DFT results

According to PBEsol, a (11-20) thin film of BAlN<sub>2</sub> (about 9 Å thick (on the ordered crystal's own axes), with In for the outermost Al) has a theoretical bandgap of 0.85 eV.

At the HSE06@PBE level, rhombohedral Ga<sub>2</sub>AlInS<sub>6</sub> in R3 shows a theoretical bandgap of 2.04 eV.

According to HSE06@PBE, wurtzite GaN(10-10) surface (8.4 Å film) has a theoretical bandgap of 2.65 eV. In the lab, bulk GaN (P63mc) shows a band gap of 3.39 eV (300 K).

At the HSE06@PBE level, tetragonal Zr<sub>2</sub>PbSiO<sub>8</sub> in I-4m2 shows a theoretical bandgap of 3.86 eV.

According to rev-vdW-DF2, a 2D sheet of orthorhombic WMoO<sub>6</sub> in Pmn2<sub>1</sub> (2 layers) has a theoretical bandgap of 1.20 eV.

According to PBEsol, orthorhombic Li<sub>2</sub>Sr<sub>2</sub>CTe(100) surface in Pmn2<sub>1</sub> (8.2 Å film) has a theoretical bandgap of 0.27 eV.

According to PBEsol, tetragonal BaIn<sub>2</sub>SiGe(100) surface in I4mm (4.6 Å film) has a theoretical bandgap of 0.00 eV.

According to PBE0@PBE, the (010) surface of YF3 in Pnma (10.4 Å film) has a theoretical bandgap of 10.24 eV.

At the LDA level, hexagonal Na<sub>6</sub>SbBi in P-6m2 (remark: doubtful: the gap is so narrow that the bands may be crossed or inverted) shows a theoretical bandgap of 0.07 eV.

According to PBE, a 2D sheet of hexagonal WSTe in P6<sub>3</sub>mc (4 layers) has a theoretical bandgap of 0.00 eV.

According to LDA, a sheet of Bi3SbSeTe5 in Cm (2 layers) has a theoretical bandgap of 0.51 eV.

According to r²SCAN, monoclinic B<sub>3</sub>Al<sub>2</sub>As<sub>5</sub>(100) surface in C2 (4.1 Å film) has a theoretical bandgap of 0.48 eV.